Computed values

Task: estimate the HSE06 result for the orthorhombic FeCo2B(0 1 0) surface (Pnma) (9.8 Å film) (remark: doubtful).
Answer: work function 3.89 eV

Q: What does r²SCAN give for a neutral Y monovacancy (12-fold site) in hexagonal Y6GaBi2 (P-62m) (27-atom cell)?
A: The mean outward shift of the defect site's first shell of neighbours is -0.100 Å and the largest shift of a host atom is 0.896 Å.

Task: estimate the PBEsol+U result for Ni at the Si position in monoclinic Lu2SiO5 (P21/c) (1 in 4).
Answer: net spin moment of the cell 3.985 μB and largest spin moment on one atom 2.108 μB

Task: estimate the PBEsol+DMFT result for CoAlGe (P4/nmm).
Answer: largest lasting moment of a d shell in the paramagnet 0.268 μB, largest instantaneous moment of a d shell 1.354 μB and mass enhancement of the quasiparticles 1.454

Q: What does BLYP give for N at the O position in trigonal LaIrSbO6 (P312) (1 in 18) (remark: doubtful: it includes the strain energy of another functional's geometry)?
A: The substitution energy is 3.08 eV.

Q: What does HSE12s give for the triclinic Ni8SnAs2(0 0 1) surface (P-1) (12.0 Å film)?
A: The work function is 4.97 eV.

Task: estimate the PET-OMat-S (machine-learned potential) result for monoclinic Ga2B3P5 (Cm).
Answer: shear modulus (Hill average) 83.38 GPa, Young's modulus (Hill average) 201.3 GPa, highest zone-centre vibration of the computed cell 708.9 cm⁻¹, Poisson's ratio (Hill average) 0.207, Vickers hardness (empirical estimate) 12.59 GPa and longitudinal speed of sound in a polycrystal 7.880 km/s

Q: What does HSEsol give for the B2 DyAl(1 1 0) surface (5.0 Å film)?
A: The work function is 3.06 eV.